Simulation summary

monoclinic Pr15InI16O80 in C2 | hybrid DFT (HSE06) (remark: 4f levels left out) | theoretical SOC-corrected band gap 3.13 eV
cubic Y6Zn23 in Fm-3m | DFT (r2SCAN) | V/N 17 Å³/atom
monoclinic Cd2Pb2Sb3 in C2/m | r2SCAN+rVV10 | E_f -0.1 eV atom⁻¹
orthorhombic ZrRhGe in Pnma | DFT (r2SCAN) | bulk elastic modulus 178 GPa
tetragonal CuGaGeTe4 in I-4, (100) facet | r2SCAN+rVV10 | surface formation energy 0.5 J/m2
orthorhombic MgSnAsP in I2_12_12_1 | hybrid DFT (HSE06) | theoretical E_g (direct) 1.72 eV
Cd2In2Se5 in R3m | r2SCAN+rVV10 | net magnetic moment μ 0.0 μB per atom
monoclinic ErCu2ScTe4 in P2/m | r2SCAN+rVV10 (remark: 4f moments left out) | net magnetic moment μ 0.0 μB per atom
Ti2GaN MAX phase, face: (0 0 1) | DFT (r2SCAN) | (001) surface energy (lowest-energy termination) 1.95 J/m2 | work function of the most stable (001) termination 4.20 eV
Bi3O2S3 in I4/mmm, (001) surface | band alignment in G0W0 (on r2SCAN's bands) | quasiparticle ionisation energy (IE) from G_0W_0 5.42 eV | E_vac − E_CBM (G0W0, most stable face) 4.43 eV
monoclinic BiSb3Se6 in P2_1/m | DFT (r2SCAN) | electronic part of the relative permittivity at the r²SCAN level 15.01
orthorhombic PdGe2 in Pnnm, (101) facet | DFT (r2SCAN) | surface formation energy 0.9 J/m2